First-principles data

Crystal & Case & Theory & Remark & Interatomic potential at 0.8 Å [eV] & Interatomic potential at 0.9 Å [eV] & Interatomic potential at 1 Å [eV] \\
\hline
isolated system of one neutral arsenic atom and one neutral lead atom & lowest electronic state found, relative to the separate atoms & scalar-relativistic CCSD(T) & not checked against measurements & 604.5 & 371.0 & 229.7 \\